When the band of the antisymmetric C-H stretch of CH3 bonded to C (2 modes per cell) at the reacting site before the step O-H* + O-Ru(EtCp)* → (O)2Ru* + EtCpH (earlier: Ru(EtCp)(dmpd) binds at O-H and loses dmpd as Hdmpd; dmpd = 2,4-dimethylpentadienyl) on a-SiO2 (4.1 OH/nm²) (cell area 1.5 nm²) is calculated with r2SCAN+rVV10 (remark: such values missed their lab check in r2SCAN+rVV10; one small patch, and a learned potential made the glass), the harmonic freq. (intensity-weighted avg.) is 3101 1/cm, the anharmonic vibrational frequency in the Morse approximation is 2974 1/cm and the ω_harm (D in place of H) is 2296 1/cm.
We ran r2SCAN+rVV10 on a free-standing (001) film of 6 cation layers cut from polar orthorhombic (Pca21) Hf0.5Zr0.5O2 (polar axis c, Hf and Zr in alternate planes, 1×2 cell, with 2 × (OH⁻ added on the positive face and H⁺ added on the negative face), doped with 1 Ba for Hf and 1 O vacancy per 53 Å² cell, dopants in the outermost cation layer at the polarization's negative face) (remark: not checked against measurements; sensitive to the arrangement of H; the k-mesh can miss a band edge) and found that its ionisation energy E_I on the P+ side is 6.78 eV, its ionization energy (IE) at the face with negative polarization charge is 6.35 eV, its EA (positive polar face) is 2.65 eV, its electron affinity (EA) on the face with negative polarisation charge is 2.22 eV and its theoretical VBM–CBM gap (counting any surface states) is 4.13 eV.
When an O atom (bonded to 1 In, 1 Ga and 1 Zn; 3.28 Å from the defect) at an O vacancy holding two H (charge +2; as one H on metal and a hydroxyl; the missing O was bonded to 1 In, 1 Ga and 1 Zn; nearest metals Zn at 1.9 Å, Ga at 1.9 Å, In at 2.3 Å, Ga at 3.3 Å and In at 3.7 Å) in amorphous indium gallium zinc oxide with an atomic ratio of In:Ga:Zn = 3:2:1 is calculated with r2SCAN (remark: not checked against measurements; a learned potential made the glass; without the cell's charged background, about 0.2 eV higher per unit of positive charge; with the core hole its sign may differ), the initial-state ΔBE(O 1s) vs. the O mean in the defect-free film is 0.65 eV and the O 1s binding energy shift without final-state effects, relative to the same atom in the absence of the defect is 0.26 eV.
We ran DD-PBE0 on HSE06 geometries on an Y substitutional on Zr paired with the H interstitial in baddeleyite (zirconia) (charge -1, spin 1/2, about C1 symmetry, nucleus: Zr with 7 O at 2.14 to 2.26 Å and 1 H at 2.35 Å, with the most spin) (remark: hardly checked against measurements for such a metal; this charge is never the stable one; the orbital term is left out, and may be large; the isotropic part lacks core polarization) and found that its ⁹¹Zr dipolar hyperfine term T (A∥ = a_iso + 2T) is -10.9 MHz.
When an O atom (bonded to 1 In and 3 Ga; to 1 In and 2 Ga without the defect; 3.01 Å from the defect) at an O vacancy with one H 2.1 Å away (charge -1; as H on metal; the missing O was bonded to 2 In and 1 Ga; the metals nearest to the vacant site are Ga at 1.6 Å, In at 2.0 Å, In at 2.2 Å, In at 3.7 Å and Ga at 3.7 Å) in amorphous In-Ga oxide (In:Ga = 1:1) is calculated with r2SCAN (remark: not checked against measurements; a learned potential made the glass; it may ionize in a larger cell; metals trap two of the electrons, and in HSE06 such forms are almost never as stable as charge +1; without the cell's charged background, about 0.2 eV higher per unit of positive charge; with the core hole its sign may differ), the initial-state ΔBE(O 1s) vs. the O mean in the defect-free film is -0.10 eV and the O 1s binding energy shift without final-state effects, relative to the same atom in the absence of the defect is 0.07 eV.
We ran r2SCAN on HSE06 geometries on a F substitutional on O paired with a N substitutional on O in ordered Hf0.5Zr0.5O2 (Pc) (polar orthorhombic phase, Hf and Zr in alternate (001) planes, charge +1, spin 1/2, on the O site with 1 Hf and 2 Zr at a mean 2.11 Å and the O site with 2 Hf and 1 Zr at a mean 2.11 Å, about C1 symmetry, nucleus: O with 2 Zr at 2.03 to 2.14 Å and 1 Hf at 2.14 Å, 2.82 Å from the atom with the most spin) (remark: this charge is never the stable one) and found that its ¹⁷O quadrupole coupling constant is 1.64 MHz and its Voronoi spin population of the atom is 0.024 electrons.
We ran PBEsol on HSE06 geometries on a substitutional C impurity paired with a substitutional S impurity in diamond-cubic germanium (at the measured lattice, charge +1, spin 1/2, about C3v symmetry, nucleus: Ge with 4 Ge at 2.44 to 2.45 Å, 6.37 Å from the atom with the most spin, mean of 3 alike) and found that its Voronoi spin population of the atom is 0.009 electrons.
We ran r2SCAN+rVV10 on AlEt3 adsorbed on bare hexagonal La2O3(0001) (undissociated, 0.83 molecules/nm²) and found that its deformation energy of the surface is 0.29 eV, its deformation energy of the adsorbate is 0.65 eV, its interaction energy of the deformed adsorbate and surface is -3.47 eV and its adsorption energy contribution from nonlocal vdW correlation is -0.62 eV.
When a Mn substitutional on Ga paired with the Li interstitial in alpha-gallium nitride (charge 0, spin 5/2, about Cs symmetry, nucleus: Ga with 4 N at 1.90 to 1.96 Å, 3.09 Å from the atom with the most spin, mean of 2 alike) is calculated with PBEsol on HSE06 geometries (remark: the isotropic part lacks core polarization), the isotropic hyperfine parameter a(⁶⁹Ga) is 14.5 MHz and the ⁶⁹Ga anisotropic hyperfine parameter b (A∥ = a + 2b) is 0.79 MHz.
We ran DD-r2SCAN on a B substitutional on Si paired with an O vacancy in sinoite (disilicon dinitride oxide) (ground-state configuration in each charge state) (remark: not checked against measurements) and found that its defect relaxation volume for q = 0 is -4.0 Å^3.
We ran r2SCAN+rVV10 with HSE06 band edges on the P interstitial in ordered Mg0.5Zn0.5Se (P-4m2) (atomically ordered alloy) (remark: a lower state may be missing) and found that its ZPL (e⁻ capture at q = +1) is 1.54 eV and its relaxation energy E_rel (electron capture, initial charge +1) is 1.43 eV.
When a substitutional Ge impurity paired with a substitutional S impurity in carbon (Fd-3m) (Q = -1, S = 1/2, point group ~Cs) is calculated with DD-PBE0 on HSE06 geometries, the total carbon spin population is 0.73 electrons, the total germanium spin population is 0.01 electrons and the total sulfur spin population is 0.26 electrons.
When the reaction GeH3CH3(g) → GeH2CH3* + H* (dissociative adsorption) at facing atoms of two dimer rows (bare Si and bare Si) on clean Si(001)-2x1 (2.36 nm² surface cell) is calculated with rev-vdW-DF2//r2SCAN+rVV10 (remark: not checked against measurements), the adsorption energy of the reactant before it reacts (negative values mean binding) is -0.61 eV.
We ran RPBE//rev-vdW-DF2 on the reaction NiCp(NO)* → Ni(cyclo[CCHCHCHCH])(NO)* + H* on Al/Ni-terminated NiAl(110) precovered with 10.7 H per nm² (surface cell area 0.94 nm²) (remark: the barrier may be too high, as the path starts above the reactants' lowest state; the layer rearranges into a higher form than its reference, and a lower one may exist) and found that its E_TS relative to the gas-phase reactant is 2.10 eV and its ΔE_TS relative to the clean surface (gas-phase reference for both) is 0.80 eV.
When atomic F on Pt(111) is calculated with r2SCAN+rVV10//rev-vdW-DF2 (remark: the same calculation in rev-vdW-DF2 missed its lab check on binding energies), the ΔG_ads (harmonic approximation, 200 °C, 10 Pa) is -2.04 eV, the ΔG_ads (harmonic approximation, 300 °C, 10 Pa) is -1.84 eV and the ΔG_ads (harmonic approximation, 400 °C, 10 Pa) is -1.64 eV.
We ran r2SCAN with a full core hole on an O atom (of a hydroxyl; neighbours Zn at 1.98 Å (which has 4 O), Zn at 2.00 Å (4 O), Zn at 2.09 Å (4 O); H at 1.022 Å; 1.02 Å from the defect) at interstitial H (charge +1; as a hydroxyl; nearest metals Zn at 2.3 Å, Zn at 2.3 Å, Zn at 2.7 Å, Zn at 2.7 Å and Ga at 2.8 Å) in amorphous indium gallium zinc oxide with an atomic ratio of In:Ga:Zn = 2:1:3 (smeared by 1 eV, energy axis anchored to the peak position measured for ZnO) (remark: not checked against measurements; a learned potential made the glass) and found that its oxygen K-edge photoabsorption cross section at peak 1 of 2 is 1.11 Mb and its cross section at the 2nd of 2 maxima in the O K-edge NEXAFS is 1.21 Mb.